{"compound": "NbPtTe4", "space_group": "P2/m", "method": "r2SCAN+D3(BJ)", "shortest Te–X distance (X in the first shell) [angstrom]": 2.692, "longest Te bond length in the first coordination shell [angstrom]": 2.805}